Simulation summary

94Nb$_{2}$O$_{5}$·6Ta$_{2}$O$_{5}$ glass
functional: r2SCAN+rVV10
remark: a learned potential made the glass; the cells have voids
⟨Z*⟩ of Nb: 6.23 e
⟨Z*⟩ of O: -2.50 e
⟨Z*⟩ of Ta: 6.51 e

amorphous Si59Al41 oxynitride with 49% N
functional: r2SCAN+rVV10
remark: a learned potential made the glass
⟨Z*⟩ of Al: 2.78 e
⟨Z*⟩ of N: -2.25 e
⟨Z*⟩ of O: -1.93 e
⟨Z*⟩ of Si: 3.18 e

amorphous Al45Si30Y25 oxynitride with 12% N
functional: r2SCAN+rVV10
remark: a learned potential made the glass
⟨Z*⟩ of Al: 2.74 e
⟨Z*⟩ of N: -2.24 e
⟨Z*⟩ of O: -1.96 e
⟨Z*⟩ of Si: 3.17 e
⟨Z*⟩ of Y: 3.65 e

64.2ZnO-23.5Ga$_{2}$O$_{3}$-12.3SiO$_{2}$ glass (mol%)
functional: r2SCAN+rVV10
remark: a learned potential made the glass
⟨Z*⟩ of Ga: 2.86 e
⟨Z*⟩ of O: -1.94 e
⟨Z*⟩ of Si: 3.20 e
⟨Z*⟩ of Zn: 2.12 e